Simulation summary

SnGeSi in P-3m1 ([11-20] axis strained uniaxially by -1.5%) was studied in PET-OMAD-S (machine-learned potential), where its strain energy per atom equals 1.456 meV per atom and its uniaxial stress σ (positive in tension) equals -1.244 GPa.